Calculated properties

With r2SCAN+rVV10 on r2SCAN geometries, we obtain for the recoil ejection of SiF from the surface of Si(111), with one F on each top Si atom (kick along the outward normal to the group SiF as a whole, which has 3 Si-Si bonds to the surface and whose Si lies 1.61 Å below the highest atom, 1.15 nm² cell at 0 K) (remark: the same calculation in r2SCAN missed its lab check on differences between elements' cohesive energies) a frozen-atom removal energy (to take neutral SiF far away with every atom frozen) of 6.26 eV.